Simulation summary

crystal	symmetry	system	method	result
orthorhombic Ta2NiB3	Fmmm, no. 69	-	r²SCAN	lightness (L*) 74; CIE 1976 a* coordinate 0.00; b* (CIELAB color) 2; metric chroma C*ab 2
tetragonal ordered Pd7In0.5Ga0.5	P4/mmm, no. 123	-	r²SCAN	average Bader volume of Pd 15.4 Å3; average Bader volume of In 13.8 Å3; average Bader volume of Ga 11.9 Å3
orthorhombic Zr3Ir4Ge2Si2	Immm, no. 71	-	r²SCAN	DOS at the Fermi level 0.54 per eV per atom
monoclinic C23H15BrO	P21, no. 4	-	r²SCAN+rVV10	energy offset between the first and second valence bands 0.07 eV
hexagonal Ti2SbN	P63/mmc, no. 194	121Sb Mössbauer spectrum	r²SCAN	δIS (Sb, rel. to InSb) 0.23 mm/s; nuclear quadrupole coupling constant of antimony 9.55 mm/s; electric field gradient Vzz at Sb -21.8 ×10²¹ V/m²; asymmetry parameter of the electric field gradient at Sb 0.00
orthorhombic VCoP	Pnma, no. 62	-	HSE06	calculated minimum direct band gap 0.59 eV
Au5As	Amm2	-	r²SCAN	mean atoms-in-molecules (AIM) charge on Au -0.04 e; mean atoms-in-molecules (AIM) charge on As 0.19 e
orthorhombic Ca5Au	Pnma, no. 62	-	r²SCAN	plasma frequency 2.29 eV; root mean square (RMS) electron velocity on the Fermi surface 2.74 ×10⁵ m/s; product of electrical resistivity ρ and carrier mean free path λ 27.9 ×10⁻¹⁶ Ω m²; lowest Drude plasma frequency 2.18 eV; Drude plasma energy (maximum over directions) 2.37 eV; best-axis ρλ 25.3 ×10⁻¹⁶ Ω m²